DFT results

With DFT-r2SCAN, we obtain for B4O3N2 in Fdd2 a shear modulus of elasticity of 41 GPa and a Young's modulus of elasticity of 104 GPa.

With DFT-r2SCAN, we obtain for MgAl2GeO6 in P21/c a calculated smallest direct gap of 3.94 eV.

Calculations on Gd2TaO5 in Cm with DFT-r2SCAN (remark: the magnetic order is undecided) yield a magnetic moment per atom of 0.00 μB per atom.

Calculations on MnFeSbO6 in P21/c with r2SCAN+U yield a ΔE_f of -1.71 eV atom⁻¹.

With r2SCAN+U+rVV10, we obtain for CoSnF4 in P2/c a magnetic moment per atom of 0.00 μB per atom.

Calculations on the (001) face of Co5Si3 in I4/mcm with DFT-r2SCAN yield a work function φ of 4.57 eV.

Calculations on CuCoO2 in R-3m with r2SCAN+U yield a B_0 of 201 GPa.

With r2SCANh, we obtain for Cs3RuO2 in P42/mnm a calculated energy band gap of 1.38 eV.

Calculations on HfMoO4 in Pc with r2SCAN+U yield a volume per atom of 10.6 Å^3/atom.

With DFT-r2SCAN, we obtain for ordered PrMn2Ge0.25Si0.75C in Pm a B_0 of 98 GPa.

Calculations on ScAlP in P21/c with r2SCAN+rVV10 yield a ΔE_f of -1.07 eV atom⁻¹.

Calculations on ZrTa2N2 in R-3m with DFT-PBEsol yield a B_0 of 284 GPa.